Simulation summary

non-crystalline Al2O3 with 7.2 surface OH groups per square nanometer, reaction O-H* + AlMe2(OiPr) → O-AlMe(OiPr)* + CH4 (AlMe2(OiPr) = isopropoxodimethylaluminium) at a full inhibitor layer of (dimethylamino)trimethylsilane (bound by SiMe3(NMe2) + H* → SiC3H9* + C2H7N; 2.7 per nm²), less one molecule per cell,, 1.11 nm² cell by rev-vdW-DF2//r²SCAN+rVV10 (remark: not checked against measurements; one patch of a glass that a learned potential made; the slab has a lower form) → transition-state level, with the zero of energy at the separated reactants -1.46 eV, activation barrier relative to the adsorbed state 0.68 eV, transition-state energy difference between the inhibited and uninhibited surfaces (inhibited − uninhibited, each at its best site) 0.14 eV, reaction energy to the adsorbed products, relative to the separated reactants -2.34 eV, reaction energy to the fully separated products, referenced to the separated reactants -3.35 eV